Computed values

crystal, space group, case, functional, result
hexagonal Ge3Si3N8, "P-6, #174", "C substituting for N (next to 3 Si), 1 in 16", AM05, calculated gap between the highest occupied and lowest unoccupied levels 0.229 eV
tetragonal Li2CaGeO4(100), "I-42m, #121", 10.3 Å film, HSE06@PBE, calculated smallest valence-to-conduction band gap at the same k-point 5.343 eV
Ti3VO8, C2/m, -, DFT-HSE06, net spin moment 0.08 μB per atom
rhombohedral Ga5As2Sb3(11-20), "R3m, #160", 8.5 Å film, DFT-PBE, mean nearest-neighbor separation 2.576 Å; slab thickness between the outermost nuclei 7.313 Å; shortest interatomic distance 2.461 Å
tetragonal Co2HfSi2(100), "I4/mmm, #139", 7.4 Å film, DFT-PBE, mean density of states in a window of roughly ±0.2 eV centred on E_F 0.946 states/eV per atom
cristobalite-like BPO4, -, "neutral B monovacancy, 30-atom cell, from the pure elements", MACE-MPA-0 (machine-learned potential), ΔE_f 11.05 eV
trigonal MnFe2, "P-3m1, #164", -, DFT-PBE, E_f 0.07 eV atom⁻¹
Mn2CdSi, P4/mmm, -, RPBE, net spin moment 1.16 μB per atom